compound; space group; system; method; d_NN(Se–Al) at q = 0 [Å]; Se displacement from the ideal lattice site, charge state 0 [Å]
YAG (Y3Al5O12); Ia-3d; Se on O's site; DD-RSH-CAM; 2.20; 0.31